DFT results

r²SCAN gives Ga2IrNi (P4/mmm, #123) a real part of the dielectric function at 633 nm of -1.2 and an imaginary permittivity ε″ at 633 nm of 12.

r²SCAN gives Pd4Pt4Te (I4/mmm) a real part of the dielectric function at 633 nm of -19 and an imaginary permittivity ε″ at 633 nm of 25.

r²SCAN predicts that TiVN (P21/c) has a real part of the dielectric function at 633 nm of 4.2 and an imaginary permittivity ε″ at 633 nm of 24.

r²SCAN gives Ni2Pt3Ta3 (Immm, #71) a real part of the dielectric function at 633 nm of 4.2 and an imaginary permittivity ε″ at 633 nm of 29.

r²SCAN gives B4CaCo (Pbam, #55) a real part of the dielectric function at 633 nm of 12 and an imaginary permittivity ε″ at 633 nm of 16.

r²SCAN predicts that AlCuPd4 (Cmmm, #65) has a real part of the dielectric function at 633 nm of -9.1 and an imaginary permittivity ε″ at 633 nm of 16.

r²SCAN gives AlAs2Ni7Sb2 (I4/mmm, #139) a real part of the dielectric function at 633 nm of -8.6 and an imaginary permittivity ε″ at 633 nm of 19.

r²SCAN gives HfZr3S6 (C2/m) a real part of the dielectric function at 633 nm of -1.9 and an imaginary permittivity ε″ at 633 nm of 6.2.

r²SCAN predicts that Mg3Pt2 (C2/m, #12) has a real part of the dielectric function at 633 nm of -14 and an imaginary permittivity ε″ at 633 nm of 13.

r²SCAN predicts that GaGe2Si (I-42d, #122) has a real part of the dielectric function at 633 nm of 0.63 and an imaginary permittivity ε″ at 633 nm of 3.3.

r²SCAN predicts that NiRhZn4 (C2/m, #12) has a real part of the dielectric function at 633 nm of -5.6 and an imaginary permittivity ε″ at 633 nm of 15.

r²SCAN predicts that Ni4P4Zr5 (I4/m, #87) has a real part of the dielectric function at 633 nm of 2.8 and an imaginary permittivity ε″ at 633 nm of 19.